Calculations on B1 Ba1 Cu1 S3 (space group C2/m) with r2SCAN yield a band center ε_3p − E<sub>VBM</sub> of occupied S states of -2.84 eV.
With r²SCAN+rVV10, we obtain for Bi1 Ce3 Rb4 Te8 (space group R-3m) a band center ε_6s − E<sub>VBM</sub> of occupied Bi states of -11.17 eV, a 6p orbital population per Bi atom (occupied states) of 2.4, a 5s orbital population per Te atom (occupied states) of 1.7, a band center ε_5s − E<sub>VBM</sub> of occupied Te states of -10.47 eV, a 5p orbital population per Te atom (occupied states) of 4.8 and a band center ε_5p − E<sub>VBM</sub> of occupied Te states of -2.02 eV.
Calculations on Br4 Cl2 Cs2 Np1 (space group C2/m) with r²SCAN+U yield a band center ε_4p − E<sub>VBM</sub> of occupied Br states of -1.11 eV, a 3p orbital population per Cl atom (occupied states) of 5.4 and a band center ε_3p − E<sub>VBM</sub> of occupied Cl states of -1.68 eV.
Calculations on Ag1 Br8 Li2 U1 (space group P-1) with r²SCAN+U yield a band center ε_4p − E<sub>VBM</sub> of occupied Br states of -2.15 eV.
Calculations on Hg2GeS (space group R3m) with r²SCAN+rVV10 yield a band center ε_3p − E<sub>VBM</sub> of occupied S states of -3.96 eV.
With r²SCAN+rVV10, we obtain for Li2 Pu1 Sc1 Te4 (space group P2/m) a band center ε_5s − E<sub>VBM</sub> of occupied Te states of -10.79 eV, a 5p orbital population per Te atom (occupied states) of 4.7 and a band center ε_5p − E<sub>VBM</sub> of occupied Te states of -2.40 eV.
With r²SCAN+rVV10, we obtain for CsLiTeI6 (space group P312) a band center ε_5p − E<sub>VBM</sub> of occupied I states of -1.01 eV.
Calculations on Cu1 La1 Te2 (space group P-42<sub>1</sub>m) with r²SCAN+rVV10 yield a band center ε_5s − E<sub>VBM</sub> of occupied Te states of -10.70 eV, a 5p orbital population per Te atom (occupied states) of 4.6 and a band center ε_5p − E<sub>VBM</sub> of occupied Te states of -2.36 eV.
With r2SCAN, we obtain for InTi4Se8 (space group F-43m) a band center ε_4p − E<sub>VBM</sub> of occupied Se states of -3.23 eV.
With r2SCAN, we obtain for Ga1 Mo4 S8 (space group R3m) a band center ε_3p − E<sub>VBM</sub> of occupied S states of -3.73 eV.
Calculations on Cs3 Pa1 S6 Sn2 (space group C2/m) with r²SCAN+rVV10 yield a band center ε_5s − E<sub>VBM</sub> of occupied Sn states of -5.03 eV, a 5p orbital population per Sn atom (occupied states) of 1.6, a 3p orbital population per S atom (occupied states) of 4.7 and a band center ε_3p − E<sub>VBM</sub> of occupied S states of -2.39 eV.
With r²SCAN+rVV10, we obtain for Cl4 Cs1 Tl1 (space group P2<sub>1</sub>/c) a band center ε_3p − E<sub>VBM</sub> of occupied Cl states of -0.92 eV.
Calculations on Cl6 In2 Mn1 Sn1 (space group R-3) with r²SCAN+U+rVV10 yield a band center ε_5s − E<sub>VBM</sub> of occupied Sn states of -4.73 eV, a 5p orbital population per Sn atom (occupied states) of 1.3, a 3p orbital population per Cl atom (occupied states) of 5.5 and a band center ε_3p − E<sub>VBM</sub> of occupied Cl states of -2.91 eV.
Calculations on CaYCuTe2Se (space group Cmcm) with r²SCAN+rVV10 yield a band center ε_5p − E<sub>VBM</sub> of occupied Te states of -2.62 eV, a 4p orbital population per Se atom (occupied states) of 5.0 and a band center ε_4p − E<sub>VBM</sub> of occupied Se states of -3.54 eV.
With r²SCAN+rVV10, we obtain for Cl5 Cs2 Eu1 (space group Pnma) a band center ε_3p − E<sub>VBM</sub> of occupied Cl states of -1.24 eV.
With r²SCAN+rVV10, we obtain for Cs3 Se6 Sr2 U1 (space group C2/m) a band center ε_4p − E<sub>VBM</sub> of occupied Se states of -1.23 eV.
With r²SCAN+rVV10, we obtain for Li1 Lu1 Rb2 Sb2 (space group Ibam) a band center ε_5s − E<sub>VBM</sub> of occupied Sb states of -8.16 eV, a 5p orbital population per Sb atom (occupied states) of 4.4 and a band center ε_5p − E<sub>VBM</sub> of occupied Sb states of -1.23 eV.
Calculations on At1 Br4 Tl1 (space group C2/c) with r²SCAN+rVV10 yield a band center ε_4p − E<sub>VBM</sub> of occupied Br states of -2.13 eV.
Calculations on Li1 Se2 Tl1 Zn1 (space group C2/m) with r2SCAN yield a band center ε_4p − E<sub>VBM</sub> of occupied Se states of -2.08 eV.
With r²SCAN+rVV10, we obtain for KMgInAs2 (space group C2/m) a band center ε_4s − E<sub>VBM</sub> of occupied As states of -9.94 eV, a 4p orbital population per As atom (occupied states) of 4.3 and a band center ε_4p − E<sub>VBM</sub> of occupied As states of -1.72 eV.
With r²SCAN+rVV10, we obtain for CsLuZnS3 (space group Cmcm) a band center ε_3d − E<sub>VBM</sub> of occupied Zn states of -6.19 eV, a 3p orbital population per S atom (occupied states) of 5.0 and a band center ε_3p − E<sub>VBM</sub> of occupied S states of -1.88 eV.
Calculations on Cl6 Hg1 Rb2 Zr1 (space group R-3) with r²SCAN+rVV10 yield a band center ε_3p − E<sub>VBM</sub> of occupied Cl states of -2.73 eV.
Calculations on Cl6 K1 Nb1 Rb1 (space group P-31c) with r²SCAN+rVV10 yield a band center ε_3p − E<sub>VBM</sub> of occupied Cl states of -3.75 eV.
Calculations on LiTlMnBr4 (space group I-4) with r²SCAN+U+rVV10 yield a band center ε_4p − E<sub>VBM</sub> of occupied Br states of -1.93 eV.
Calculations on Bi1 I6 K2 Tl1 (space group R3) with r²SCAN+rVV10 yield a band center ε_6s − E<sub>VBM</sub> of occupied Bi states of -10.57 eV, a 6p orbital population per Bi atom (occupied states) of 2.3, a 5p orbital population per I atom (occupied states) of 5.4 and a band center ε_5p − E<sub>VBM</sub> of occupied I states of -1.61 eV.
With r²SCAN+rVV10, we obtain for Tl2HgBr2 (space group P21/m) a band center ε_4p − E<sub>VBM</sub> of occupied Br states of -2.48 eV.
With r²SCAN+U+rVV10, we obtain for Cu2PuI8 (space group C2/m) a band center ε_5p − E<sub>VBM</sub> of occupied I states of -1.88 eV.
Calculations on Na4MnGe2Se6 (space group C2) with r2SCAN yield a band center ε_4p − E<sub>VBM</sub> of occupied Se states of -2.05 eV.
Calculations on tetragonal K2SnCl6 (space group P4/mnc) with r²SCAN+rVV10 yield a band center ε_3p − E<sub>VBM</sub> of occupied Cl states of -1.23 eV.
With r²SCAN+rVV10, we obtain for Br5 Tl3 Zn1 (space group I4/mcm) a band center ε_4p − E<sub>VBM</sub> of occupied Br states of -1.81 eV.
Calculations on Rb2CaGeBr6 (space group Fm-3m) with r²SCAN+rVV10 yield a band center ε_4p − E<sub>VBM</sub> of occupied Br states of -1.83 eV.
Calculations on Cs1 Ge1 I6 La1 (space group P312) with r²SCAN+rVV10 yield a band center ε_4s − E<sub>VBM</sub> of occupied Ge states of -6.10 eV, a 4p orbital population per Ge atom (occupied states) of 1.8, a 5p orbital population per I atom (occupied states) of 5.3 and a band center ε_5p − E<sub>VBM</sub> of occupied I states of -1.37 eV.